Fe2Pd3Ni (C2/m) | r²SCAN-L | DOS within ~0.2 eV of EF 0.861 states/eV per atom | spin polarization near EF -69.52 % | largest atomic spin magnetic moment 3.088 μ_B
ScZnGa (P-62m) | DFT-PBEsol | DOS within ~0.2 eV of EF 0.629 states/eV per atom
NaWF6 (Fm-3m) | PET-OMat-S (machine-learned potential) | min. optical phonon freq. at Γ (imag. as negative) 23.26 1/cm
silver(I) tricyanomethanide (Ima2), at 6 GPa | rev-vdW-DF2 (remark: doubtful) | CBM effective mass 2.40 m_e
Co2Pd8Ga (C2/m) | PBEsol+SOC | magnetization M 0.50 μ_B/atom
C2H3CuClN (P2_1/m), cell parameters taken from C2H3AuClN | vdW-DF-cx | computed E_gap 3.10 eV
SnGeSe2 (Pmn21), +0.5% uniaxial strain along [100] | r²SCAN+rVV10 | hole eff. mass (directional harmonic avg.) 0.274 m_e | energy difference ΔE with respect to the unstrained lattice 0.101 meV atom⁻¹ | longitudinal stress in uniaxial tension (+) or compression (−) 0.267 GPa
NbPt2S4Se2 (C2/m) | HSE06+D3(BJ) | DOS within ~0.2 eV of EF 0.231 states/eV per atom